Relaxed structures from a DFT study of an uncharged 180° domain wall in an SnS-type monolayer of Ge2STe (Ge and S above, Ge and Te below)

They can include metastable forms, forms that only their symmetry keeps from distorting, and reference structures, such as a clean host or a free molecule. Many lattices were held, and may come from another functional.

A free-standing sheet (12 Ge, 6 S and 6 Te atoms), relaxed in r2SCAN+rVV10:
24
Lattice="4.5557 0 0 0 23.355 0 0 0 17" pbc="T T F"
Te 0.207 0 7.011
Te 0.207 11.678 7.011
Te 0.277 3.875 7.187
Te 0.277 7.803 7.187
Te 0.137 15.552 7.187
Te 0.137 19.48 7.187
Ge 2.677 1.975 7.394
Ge 2.879 5.839 7.392
Ge 2.677 9.703 7.394
Ge 2.293 13.652 7.394
Ge 2.091 17.516 7.392
Ge 2.293 21.38 7.394
Ge 0.207 0 9.656
S 2.423 1.899 9.709
S 2.561 5.839 9.716
S 2.423 9.778 9.709
Ge 0.207 11.678 9.656
S 2.547 13.577 9.709
S 2.409 17.516 9.716
S 2.547 21.456 9.709
Ge 0.986 3.901 9.843
Ge 0.986 7.776 9.843
Ge 3.983 15.579 9.843
Ge 3.983 19.454 9.843

A free-standing sheet (12 Ge, 6 S and 6 Te atoms), relaxed in r2SCAN+rVV10:
24
Lattice="4.5557 0 0 0 23.355 0 0 0 17" pbc="T T F"
Te 4.512 0 7.17
Te 4.512 3.893 7.17
Te 4.512 7.785 7.17
Te 4.512 11.678 7.17
Te 4.512 15.57 7.17
Te 4.512 19.462 7.17
Ge 2.589 1.946 7.341
Ge 2.589 5.839 7.341
Ge 2.589 9.731 7.341
Ge 2.589 13.624 7.341
Ge 2.589 17.516 7.341
Ge 2.589 21.409 7.341
S 2.2 1.946 9.673
S 2.2 5.839 9.673
S 2.2 9.731 9.673
S 2.2 13.624 9.673
S 2.2 17.516 9.673
S 2.2 21.409 9.673
Ge 0.638 0 9.83
Ge 0.638 3.893 9.83
Ge 0.638 7.785 9.83
Ge 0.638 11.678 9.83
Ge 0.638 15.57 9.83
Ge 0.638 19.462 9.83

A free-standing sheet (12 Ge, 6 S and 6 Te atoms), relaxed in r2SCAN+rVV10:
24
Lattice="4.5557 0 0 0 23.355 0 0 0 17" pbc="T T F"
Te 0.291 3.88 7.139
Te 0.313 7.798 7.131
Te 0.296 11.666 7.132
Te 0.123 15.557 7.139
Te 0.101 19.476 7.131
Te 0.118 23.344 7.132
Ge 2.899 5.863 7.331
Ge 2.07 17.541 7.331
Ge 2.803 9.749 7.35
Ge 2.167 21.426 7.35
Ge 2.681 2.017 7.465
Ge 2.289 13.694 7.465
S 2.542 5.847 9.66
S 2.521 9.682 9.685
S 2.428 17.524 9.66
S 2.449 21.36 9.685
S 2.582 1.982 9.78
Ge 0.955 3.918 9.797
Ge 0.951 7.754 9.79
Ge 0.899 11.588 9.78
S 2.388 13.659 9.78
Ge 4.015 15.596 9.797
Ge 4.019 19.431 9.79
Ge 4.071 23.265 9.78

A free-standing sheet (12 Ge, 6 S and 6 Te atoms), relaxed in r2SCAN+rVV10:
24
Lattice="4.5557 0 0 0 23.355 0 0 0 17" pbc="T T F"
Te 0.15 0.019 7.142
Te 0.265 3.874 7.142
Te 0.3 7.785 7.127
Te 0.265 11.696 7.142
Te 0.15 15.551 7.142
Te 0.114 19.462 7.127
Ge 2.853 5.845 7.337
Ge 2.853 9.725 7.337
Ge 2.117 17.522 7.337
Ge 2.117 21.403 7.337
Ge 2.485 1.946 7.47
Ge 2.485 13.624 7.47
S 2.52 5.869 9.667
S 2.52 9.701 9.667
S 2.45 17.547 9.667
S 2.45 21.378 9.667
S 2.485 1.946 9.786
Ge 0.916 3.946 9.789
Ge 0.943 7.785 9.789
Ge 0.916 11.624 9.789
S 2.485 13.624 9.786
Ge 4.054 15.623 9.789
Ge 4.027 19.462 9.789
Ge 4.054 23.302 9.789

A free-standing sheet (20 Ge, 10 S and 10 Te atoms), relaxed in r2SCAN+rVV10:
40
Lattice="4.5557 0 0 0 38.925 0 0 0 17" pbc="T T F"
Te 0.207 0 7.047
Te 0.207 19.462 7.047
Te 0.344 7.782 7.131
Te 0.344 11.68 7.131
Te 0.071 27.245 7.131
Te 0.071 31.143 7.131
Te 0.285 3.87 7.207
Te 0.285 15.592 7.207
Te 0.129 23.333 7.207
Te 0.129 35.055 7.207
Ge 2.976 9.731 7.305
Ge 1.994 29.194 7.305
Ge 2.695 1.982 7.427
Ge 2.942 5.862 7.355
Ge 2.942 13.6 7.355
Ge 2.695 17.48 7.427
Ge 2.274 21.445 7.427
Ge 2.028 25.325 7.355
Ge 2.028 33.063 7.355
Ge 2.274 36.943 7.427
S 2.6 9.731 9.637
S 2.369 29.194 9.637
Ge 0.207 0 9.685
S 2.429 1.923 9.742
S 2.587 5.897 9.682
S 2.587 13.566 9.682
S 2.429 17.539 9.742
Ge 0.207 19.462 9.685
S 2.541 21.386 9.742
S 2.382 25.359 9.682
S 2.382 33.028 9.682
S 2.541 37.002 9.742
Ge 1.018 7.814 9.8
Ge 1.018 11.649 9.8
Ge 3.952 27.276 9.8
Ge 3.952 31.111 9.8
Ge 1.014 3.94 9.853
Ge 1.014 15.523 9.853
Ge 3.956 23.402 9.853
Ge 3.956 34.985 9.853

A free-standing sheet (20 Ge, 10 S and 10 Te atoms), relaxed in r2SCAN+rVV10:
40
Lattice="4.5557 0 0 0 38.925 0 0 0 17" pbc="T T F"
Te 4.512 0 7.17
Te 4.512 3.893 7.17
Te 4.512 7.785 7.17
Te 4.512 11.678 7.17
Te 4.512 15.57 7.17
Te 4.512 19.462 7.17
Te 4.512 23.355 7.17
Te 4.512 27.248 7.17
Te 4.512 31.14 7.17
Te 4.512 35.032 7.17
Ge 2.589 1.946 7.341
Ge 2.589 5.839 7.341
Ge 2.589 9.731 7.341
Ge 2.589 13.624 7.341
Ge 2.589 17.516 7.341
Ge 2.589 21.409 7.341
Ge 2.589 25.301 7.341
Ge 2.589 29.194 7.341
Ge 2.589 33.086 7.341
Ge 2.589 36.979 7.341
S 2.2 1.946 9.673
S 2.2 5.839 9.673
S 2.2 9.731 9.673
S 2.2 13.624 9.673
S 2.2 17.516 9.673
S 2.2 21.409 9.673
S 2.2 25.301 9.673
S 2.2 29.194 9.673
S 2.2 33.086 9.673
S 2.2 36.979 9.673
Ge 0.638 0 9.83
Ge 0.638 3.893 9.83
Ge 0.638 7.785 9.83
Ge 0.638 11.678 9.83
Ge 0.638 15.57 9.83
Ge 0.638 19.462 9.83
Ge 0.638 23.355 9.83
Ge 0.638 27.248 9.83
Ge 0.638 31.14 9.83
Ge 0.638 35.032 9.83

A free-standing sheet (20 Ge, 10 S and 10 Te atoms), relaxed in r2SCAN+rVV10:
40
Lattice="4.5557 0 0 0 38.925 0 0 0 17" pbc="T T F"
Te 0.36 7.785 7.085
Te 0.362 11.682 7.068
Te 0.054 27.248 7.085
Te 0.053 31.144 7.068
Te 0.31 3.878 7.196
Ge 2.994 9.739 7.241
Te 0.329 15.588 7.167
Te 0.292 19.453 7.235
Te 0.104 23.34 7.196
Ge 1.976 29.201 7.241
Te 0.085 35.05 7.167
Te 0.122 38.916 7.235
Ge 2.956 5.871 7.335
Ge 2.977 13.614 7.282
Ge 2.014 25.333 7.335
Ge 1.993 33.076 7.282
Ge 2.829 17.511 7.42
Ge 2.141 36.973 7.42
Ge 2.706 2.028 7.551
Ge 2.264 21.491 7.551
S 2.619 9.742 9.575
S 2.612 13.555 9.616
S 2.351 29.205 9.575
S 2.358 33.017 9.616
S 2.572 5.924 9.66
Ge 1.038 11.648 9.738
S 2.397 25.386 9.66
Ge 3.931 31.11 9.738
Ge 1.022 7.848 9.755
Ge 0.998 15.455 9.816
S 2.534 17.417 9.753
Ge 3.948 27.31 9.755
Ge 3.972 34.918 9.816
S 2.435 36.879 9.753
S 2.603 2.034 9.865
Ge 0.993 3.97 9.852
Ge 0.929 19.349 9.861
S 2.367 21.496 9.865
Ge 3.976 23.432 9.852
Ge 4.04 38.811 9.861

A free-standing sheet (20 Ge, 10 S and 10 Te atoms), relaxed in r2SCAN+rVV10:
40
Lattice="4.5557 0 0 0 38.925 0 0 0 17" pbc="T T F"
Te 0.328 7.775 7.127
Te 0.344 11.678 7.069
Te 0.328 15.58 7.127
Te 0.086 27.238 7.127
Te 0.07 31.14 7.069
Te 0.086 35.042 7.127
Te 0.148 0.023 7.219
Te 0.267 3.869 7.219
Te 0.267 19.486 7.219
Te 0.148 23.332 7.219
Ge 2.97 9.739 7.262
Ge 2.97 13.616 7.262
Ge 2 29.202 7.262
Ge 2 33.078 7.262
Ge 2.889 5.858 7.374
Ge 2.889 17.497 7.374
Ge 2.081 25.32 7.374
Ge 2.081 36.96 7.374
Ge 2.485 1.946 7.552
Ge 2.485 21.409 7.552
S 2.597 9.77 9.596
S 2.597 13.585 9.596
S 2.372 29.232 9.596
S 2.372 33.048 9.596
S 2.537 5.927 9.702
Ge 1.02 11.678 9.738
S 2.537 17.428 9.702
S 2.433 25.389 9.702
Ge 3.95 31.14 9.738
S 2.433 36.891 9.702
Ge 0.996 7.869 9.788
Ge 0.996 15.486 9.788
Ge 3.974 27.332 9.788
Ge 3.974 34.948 9.788
S 2.485 1.946 9.866
Ge 0.943 3.979 9.853
Ge 0.943 19.376 9.853
S 2.485 21.409 9.866
Ge 4.027 23.442 9.853
Ge 4.027 38.838 9.853

A free-standing sheet (12 Ge, 6 S and 6 Te atoms), relaxed in PBEsol:
24
Lattice="4.2451 0 0 0 23.7664 0 0 0 17" pbc="T T F"
Te 0.193 0 7.084
Te 0.193 11.883 7.084
Te 0.25 3.963 7.161
Te 0.25 7.92 7.161
Te 0.136 15.846 7.161
Te 0.136 19.803 7.161
Ge 2.355 1.982 7.504
Ge 2.418 5.942 7.516
Ge 2.355 9.901 7.504
Ge 2.276 13.865 7.504
Ge 2.213 17.825 7.516
Ge 2.276 21.784 7.504
Ge 0.193 0 9.767
S 2.242 1.933 9.839
S 2.242 9.95 9.839
Ge 0.193 11.883 9.767
S 2.389 13.816 9.839
S 2.389 21.833 9.839
Ge 0.703 3.956 9.851
S 2.293 5.942 9.862
Ge 0.703 7.927 9.851
Ge 3.928 15.84 9.851
S 2.338 17.825 9.862
Ge 3.928 19.81 9.851

A free-standing sheet (12 Ge, 6 S and 6 Te atoms), relaxed in PBEsol:
24
Lattice="4.2451 0 0 0 23.7664 0 0 0 17" pbc="T T F"
Te 0.047 0 7.156
Te 0.047 3.961 7.156
Te 0.047 7.922 7.156
Te 0.047 11.883 7.156
Te 0.047 15.844 7.156
Te 0.047 19.805 7.156
Ge 2.342 1.981 7.485
Ge 2.342 5.942 7.485
Ge 2.342 9.903 7.485
Ge 2.342 13.864 7.485
Ge 2.342 17.825 7.485
Ge 2.342 21.786 7.485
Ge 0.519 0 9.844
S 2.109 1.981 9.828
Ge 0.519 3.961 9.844
S 2.109 5.942 9.828
Ge 0.519 7.922 9.844
S 2.109 9.903 9.828
Ge 0.519 11.883 9.844
S 2.109 13.864 9.828
Ge 0.519 15.844 9.844
S 2.109 17.825 9.828
Ge 0.519 19.805 9.844
S 2.109 21.786 9.828

A free-standing sheet (12 Ge, 6 S and 6 Te atoms), relaxed in PBEsol:
24
Lattice="4.2451 0 0 0 23.7664 0 0 0 17" pbc="T T F"
Te 0.236 3.964 7.142
Te 0.258 7.922 7.131
Te 0.236 11.88 7.142
Te 0.149 15.848 7.142
Te 0.128 19.805 7.131
Te 0.149 23.763 7.142
Ge 2.316 1.981 7.535
Ge 2.412 5.943 7.488
Ge 2.412 9.901 7.488
Ge 2.316 13.864 7.535
Ge 2.219 17.827 7.488
Ge 2.219 21.784 7.488
Ge 0.642 3.974 9.824
S 2.269 5.95 9.835
Ge 0.673 7.922 9.829
S 2.269 9.895 9.835
Ge 0.642 11.871 9.824
Ge 3.989 15.857 9.824
S 2.362 17.833 9.835
Ge 3.959 19.805 9.829
S 2.362 21.778 9.835
Ge 3.989 23.754 9.824
S 2.316 1.981 9.866
S 2.316 13.864 9.866

A free-standing sheet (20 Ge, 10 S and 10 Te atoms), relaxed in PBEsol:
40
Lattice="4.2451 0 0 0 39.6107 0 0 0 17" pbc="T T F"
Te 0.193 0 7.065
Te 0.193 19.805 7.065
Te 0.265 3.96 7.156
Te 0.293 7.921 7.167
Te 0.293 11.885 7.167
Te 0.265 15.846 7.156
Te 0.121 23.765 7.156
Te 0.093 27.726 7.167
Te 0.093 31.69 7.167
Te 0.121 35.651 7.156
Ge 2.388 1.983 7.491
Ge 2.52 5.945 7.507
Ge 2.555 9.903 7.506
Ge 2.52 13.86 7.507
Ge 2.388 17.822 7.491
Ge 2.243 21.789 7.491
Ge 2.111 25.751 7.507
Ge 2.076 29.708 7.506
Ge 2.111 33.665 7.507
Ge 2.243 37.627 7.491
Ge 0.193 0 9.749
Ge 0.193 19.805 9.749
S 2.258 1.932 9.826
Ge 0.743 3.964 9.841
Ge 0.743 15.841 9.841
S 2.258 17.874 9.826
S 2.373 21.737 9.826
Ge 3.888 23.77 9.841
Ge 3.888 35.646 9.841
S 2.373 37.679 9.826
S 2.345 5.946 9.851
Ge 0.756 7.927 9.859
S 2.362 9.903 9.85
Ge 0.756 11.878 9.859
S 2.345 13.859 9.851
S 2.286 25.751 9.851
Ge 3.875 27.732 9.859
S 2.269 29.708 9.85
Ge 3.875 31.684 9.859
S 2.286 33.665 9.851

A free-standing sheet (20 Ge, 10 S and 10 Te atoms), relaxed in PBEsol:
40
Lattice="4.2451 0 0 0 39.6107 0 0 0 17" pbc="T T F"
Te 0.047 0 7.156
Te 0.047 3.961 7.156
Te 0.047 7.922 7.156
Te 0.047 11.883 7.156
Te 0.047 15.844 7.156
Te 0.047 19.805 7.156
Te 0.047 23.766 7.156
Te 0.047 27.727 7.156
Te 0.047 31.689 7.156
Te 0.047 35.65 7.156
Ge 2.342 1.981 7.485
Ge 2.342 5.942 7.485
Ge 2.342 9.903 7.485
Ge 2.342 13.864 7.485
Ge 2.342 17.825 7.485
Ge 2.342 21.786 7.485
Ge 2.342 25.747 7.485
Ge 2.342 29.708 7.485
Ge 2.342 33.669 7.485
Ge 2.342 37.63 7.485
Ge 0.519 0 9.844
S 2.109 1.981 9.828
Ge 0.519 3.961 9.844
S 2.109 5.942 9.828
Ge 0.519 7.922 9.844
S 2.109 9.903 9.828
Ge 0.519 11.883 9.844
S 2.109 13.864 9.828
Ge 0.519 15.844 9.844
S 2.109 17.825 9.828
Ge 0.519 19.805 9.844
S 2.109 21.786 9.828
Ge 0.519 23.766 9.844
S 2.109 25.747 9.828
Ge 0.519 27.727 9.844
S 2.109 29.708 9.828
Ge 0.519 31.689 9.844
S 2.109 33.669 9.828
Ge 0.519 35.65 9.844
S 2.109 37.63 9.828

A free-standing sheet (20 Ge, 10 S and 10 Te atoms), relaxed in PBEsol:
40
Lattice="4.2451 0 0 0 39.6107 0 0 0 17" pbc="T T F"
Te 0.284 7.918 7.141
Te 0.294 11.883 7.134
Te 0.284 15.848 7.141
Te 0.102 27.723 7.141
Te 0.092 31.689 7.134
Te 0.102 35.654 7.141
Te 0.141 0 7.153
Te 0.245 3.961 7.153
Te 0.245 19.805 7.153
Te 0.141 23.766 7.153
Ge 2.477 5.947 7.496
Ge 2.55 9.906 7.472
Ge 2.55 13.861 7.472
Ge 2.477 17.82 7.496
Ge 2.154 25.752 7.496
Ge 2.081 29.711 7.472
Ge 2.081 33.666 7.472
Ge 2.154 37.625 7.496
Ge 2.316 1.981 7.553
Ge 2.316 21.786 7.553
Ge 0.665 3.987 9.834
S 2.303 5.961 9.84
Ge 0.735 7.952 9.832
S 2.36 9.912 9.818
Ge 0.759 11.883 9.826
S 2.36 13.854 9.818
Ge 0.735 15.814 9.832
S 2.303 17.805 9.84
Ge 0.665 19.78 9.834
Ge 3.966 23.792 9.834
S 2.329 25.767 9.84
Ge 3.896 27.757 9.832
S 2.272 29.717 9.818
Ge 3.872 31.689 9.826
S 2.272 33.66 9.818
Ge 3.896 35.62 9.832
S 2.329 37.61 9.84
Ge 3.966 39.585 9.834
S 2.316 1.981 9.884
S 2.316 21.786 9.884

A free-standing sheet (12 Ge, 6 S and 6 Te atoms), relaxed in LDA:
24
Lattice="4.1894 0 0 0 23.5908 0 0 0 17" pbc="T T F"
Te 0.19 0 7.097
Te 0.19 11.795 7.097
Te 0.246 3.933 7.163
Te 0.246 7.862 7.163
Te 0.135 15.729 7.163
Te 0.135 19.657 7.163
Ge 2.325 1.967 7.511
Ge 2.385 5.898 7.519
Ge 2.325 9.828 7.511
Ge 2.245 13.763 7.511
Ge 2.186 17.693 7.519
Ge 2.245 21.624 7.511
Ge 0.19 0 9.773
S 2.22 1.924 9.835
Ge 0.671 3.929 9.845
Ge 0.671 7.866 9.845
S 2.22 9.872 9.835
Ge 0.19 11.795 9.773
S 2.351 13.719 9.835
Ge 3.899 15.725 9.845
Ge 3.899 19.662 9.845
S 2.351 21.667 9.835
S 2.263 5.898 9.854
S 2.307 17.693 9.854

A free-standing sheet (12 Ge, 6 S and 6 Te atoms), relaxed in LDA:
24
Lattice="4.1894 0 0 0 23.5908 0 0 0 17" pbc="T T F"
Te 0.052 0 7.159
Te 0.052 3.932 7.159
Te 0.052 7.864 7.159
Te 0.052 11.795 7.159
Te 0.052 15.727 7.159
Te 0.052 19.659 7.159
Ge 2.311 1.966 7.492
Ge 2.311 5.898 7.492
Ge 2.311 9.83 7.492
Ge 2.311 13.761 7.492
Ge 2.311 17.693 7.492
Ge 2.311 21.625 7.492
Ge 0.501 0 9.841
S 2.087 1.966 9.824
Ge 0.501 3.932 9.841
S 2.087 5.898 9.824
Ge 0.501 7.864 9.841
S 2.087 9.83 9.824
Ge 0.501 11.795 9.841
S 2.087 13.761 9.824
Ge 0.501 15.727 9.841
S 2.087 17.693 9.824
Ge 0.501 19.659 9.841
S 2.087 21.625 9.824

A free-standing sheet (12 Ge, 6 S and 6 Te atoms), relaxed in LDA:
24
Lattice="4.1894 0 0 0 23.5908 0 0 0 17" pbc="T T F"
Te 0.231 3.935 7.144
Te 0.253 7.864 7.14
Te 0.231 11.793 7.144
Te 0.15 15.73 7.144
Te 0.128 19.659 7.14
Te 0.15 23.588 7.144
Ge 2.285 1.966 7.536
Ge 2.377 5.899 7.497
Ge 2.377 9.828 7.497
Ge 2.285 13.761 7.536
Ge 2.193 17.695 7.497
Ge 2.193 21.623 7.497
Ge 0.603 3.943 9.82
S 2.242 5.902 9.832
Ge 0.65 7.864 9.829
S 2.242 9.826 9.832
Ge 0.603 11.784 9.82
Ge 3.967 15.739 9.82
S 2.329 17.697 9.832
Ge 3.92 19.659 9.829
S 2.329 21.621 9.832
Ge 3.967 23.579 9.82
S 2.285 1.966 9.856
S 2.285 13.761 9.856

A free-standing sheet (20 Ge, 10 S and 10 Te atoms), relaxed in LDA:
40
Lattice="4.1894 0 0 0 39.3181 0 0 0 17" pbc="T T F"
Te 0.19 0 7.079
Te 0.19 19.659 7.079
Te 0.261 3.93 7.158
Te 0.289 7.862 7.169
Te 0.289 11.797 7.169
Te 0.261 15.729 7.158
Te 0.119 23.589 7.158
Te 0.092 27.521 7.169
Te 0.092 31.456 7.169
Te 0.119 35.388 7.158
Ge 2.356 1.968 7.499
Ge 2.481 5.9 7.511
Ge 2.515 9.83 7.511
Ge 2.481 13.759 7.511
Ge 2.356 17.691 7.499
Ge 2.214 21.627 7.499
Ge 2.09 25.559 7.511
Ge 2.056 29.489 7.511
Ge 2.09 33.418 7.511
Ge 2.214 37.35 7.499
Ge 0.19 0 9.756
S 2.235 1.921 9.823
Ge 0.711 3.936 9.837
S 2.315 5.9 9.844
S 2.333 9.83 9.845
S 2.315 13.759 9.844
Ge 0.711 15.723 9.837
S 2.235 17.738 9.823
Ge 0.19 19.659 9.756
S 2.336 21.58 9.823
Ge 3.86 23.595 9.837
S 2.255 25.559 9.844
S 2.237 29.489 9.845
S 2.255 33.418 9.844
Ge 3.86 35.382 9.837
S 2.336 37.397 9.823
Ge 0.729 7.868 9.853
Ge 0.729 11.791 9.853
Ge 3.841 27.527 9.853
Ge 3.841 31.45 9.853

A free-standing sheet (20 Ge, 10 S and 10 Te atoms), relaxed in LDA:
40
Lattice="4.1894 0 0 0 39.3181 0 0 0 17" pbc="T T F"
Te 0.052 0 7.159
Te 0.052 3.932 7.159
Te 0.052 7.864 7.159
Te 0.052 11.795 7.159
Te 0.052 15.727 7.159
Te 0.052 19.659 7.159
Te 0.052 23.591 7.159
Te 0.052 27.523 7.159
Te 0.052 31.454 7.159
Te 0.052 35.386 7.159
Ge 2.311 1.966 7.492
Ge 2.311 5.898 7.492
Ge 2.311 9.83 7.492
Ge 2.311 13.761 7.492
Ge 2.311 17.693 7.492
Ge 2.311 21.625 7.492
Ge 2.311 25.557 7.492
Ge 2.311 29.489 7.492
Ge 2.311 33.42 7.492
Ge 2.311 37.352 7.492
Ge 0.501 0 9.841
S 2.087 1.966 9.824
Ge 0.501 3.932 9.841
S 2.087 5.898 9.824
Ge 0.501 7.864 9.841
S 2.087 9.83 9.824
Ge 0.501 11.795 9.841
S 2.087 13.761 9.824
Ge 0.501 15.727 9.841
S 2.087 17.693 9.824
Ge 0.501 19.659 9.841
S 2.087 21.625 9.824
Ge 0.501 23.591 9.841
S 2.087 25.557 9.824
Ge 0.501 27.523 9.841
S 2.087 29.489 9.824
Ge 0.501 31.454 9.841
S 2.087 33.42 9.824
Ge 0.501 35.386 9.841
S 2.087 37.352 9.824

A free-standing sheet (20 Ge, 10 S and 10 Te atoms), relaxed in LDA:
40
Lattice="4.1894 0 0 0 39.3181 0 0 0 17" pbc="T T F"
Te 0.28 7.86 7.147
Te 0.291 11.795 7.143
Te 0.28 15.731 7.147
Te 0.101 27.519 7.147
Te 0.09 31.454 7.143
Te 0.101 35.39 7.147
Te 0.141 0 7.151
Te 0.24 3.932 7.151
Te 0.24 19.659 7.151
Te 0.141 23.591 7.151
Ge 2.285 1.966 7.549
Ge 2.438 5.902 7.502
Ge 2.509 9.832 7.484
Ge 2.509 13.759 7.484
Ge 2.438 17.689 7.502
Ge 2.285 21.625 7.549
Ge 2.132 25.561 7.502
Ge 2.061 29.491 7.484
Ge 2.061 33.418 7.484
Ge 2.132 37.348 7.502
Ge 0.626 3.955 9.826
S 2.275 5.91 9.835
Ge 0.71 7.889 9.831
S 2.33 9.837 9.819
Ge 0.733 11.795 9.828
S 2.33 13.754 9.819
Ge 0.71 15.702 9.831
S 2.275 17.68 9.835
Ge 0.626 19.636 9.826
Ge 3.944 23.614 9.826
S 2.296 25.569 9.835
Ge 3.86 27.548 9.831
S 2.24 29.496 9.819
Ge 3.837 31.454 9.828
S 2.24 33.413 9.819
Ge 3.86 35.361 9.831
S 2.296 37.339 9.835
Ge 3.944 39.295 9.826
S 2.285 1.966 9.869
S 2.285 21.625 9.869
